First-principles data

compound & symmetry & method & density [g/cm³] & cohesive energy [eV/atom] \\
\hline
tetragonal BaCaSi & P4/nmm, no. 129 & r²SCAN & 3.37 & 3.47 \\